First-principles data

| Formula | Case | Method | Remark | Result |
|---|---|---|---|---|
| amorphous Al3O3N | one He atom | rev-vdW-DF2 on r2SCAN+rVV10 geometries | not checked against measurements; a learned potential made the glass | binding energy at the deepest site in the host (free gas as zero, negative if bound, median across 5 cells) 0.40 eV |
| organosilicate glass (SiCOH) with one methyl group to each Si (modelled as Si22C22O33H66) | one Xe atom | r2SCAN on r2SCAN+rVV10 geometries | not checked against measurements; the glass is a bond-switching model | binding energy at the deepest site in the host (free gas as zero, negative if bound, median across 5 cells) 0.15 eV |
| organosilicate glass (SiCOH) with CH3/Si = 2/3 (Si27C18O45H54 model) | one CO molecule | rev-vdW-DF2 on r2SCAN+rVV10 geometries | not checked against measurements; the glass is a bond-switching model | binding energy at the deepest site in the host (free gas as zero, negative if bound, median across 5 cells) -0.22 eV |
| amorphous SiO2 of low density | one triplet O2 molecule | r2SCAN+rVV10 | not checked against measurements; the glass is a bond-switching model; the search can miss sites where the gas takes an electron or reacts | binding energy at the deepest site in the host (free gas as zero, negative if bound, median across 5 cells) -0.27 eV; ΔE_sol with ZPE (most stable site, relative to the free gas, < 0 if bound, median of 5 cells) -0.25 eV |